{"formula": "Tl2Zn(SeO4)2·6H2O", "sg": "P2_1/c", "xc": "r2SCAN meta-GGA", "electron band mass [m_0]": 1.20}
{"formula": "SrFeZnGa2", "sg": "P4/mmm", "xc": "r2SCAN meta-GGA", "maximum spin moment within an atomic sphere [μB]": 2.00}
{"formula": "SrIrSiO6", "sg": "P312", "xc": "r2SCAN meta-GGA", "formation energy per atom [eV/atom]": -2.06}
{"formula": "Fr2MoOCl5", "sg": "I4mm", "xc": "HSE06 hybrid DFT", "maximum absolute local magnetic moment on Mo (atomic-sphere integration) [μB]": 0.40}
{"formula": "SrCa2Cu2Si2", "sg": "R-3m", "xc": "r2SCAN meta-GGA", "shear modulus μ [GPa]": 24.0, "Young's modulus (Y) [GPa]": 58.3, "Poisson's ratio σ": 0.21, "density [g/cm3]": 3.59, "incompressibility K [GPa]": 21.9, "universal elastic anisotropy index": 6.4}
{"formula": "K2U(PO4)2", "sg": "P-3", "xc": "r2SCAN+U", "effective mass of electrons in the (001) plane [m_0]": 9.4}
{"formula": "ScNi3B2", "sg": "Imma", "xc": "r2SCAN meta-GGA", "width of the energy range where the principal components of Re ε differ in sign [eV]": 0.00, "avg. Im ε_inter for λ from 800 to 2500 nm": 33}
{"formula": "CuTi2O5", "sg": "C2/c", "xc": "r2SCAN+U", "energy above the ground-state hull [meV atom⁻¹]": 57, "density [g/cm3]": 4.68}
{"formula": "KBiO2", "sg": "C2/c", "xc": "r2SCAN shifted to the HSE06 gap", "b-axis refractive index at 589 nm": 2.02, "refractive index at 589 nm at 17° to the c axis": 2.08, "real part of the refractive index at 589 nm with the electric field 60° off the a axis": 2.22}
{"formula": "TlMgFeCl5", "sg": "C2/c", "xc": "r2SCAN+U+rVV10", "cell volume per atom [A^3/atom]": 25.6}
{"formula": "Sr5As2P6", "sg": "C2/m", "xc": "r2SCAN+rVV10", "hydrostatic pressure coefficient of the energy gap [meV/GPa]": 63.7, "calculated V(dE_g/dV) [eV]": -3.15, "calculated rate of change of the minimum vertical gap with the natural logarithm of volume [eV]": 1.24, "incompressibility K [GPa]": 49.4}
{"formula": "RbTl2MnI6", "sg": "P1", "xc": "r2SCAN meta-GGA", "mean Mn spin magnetic moment including the spin polarization it induces [μB]": 4.07}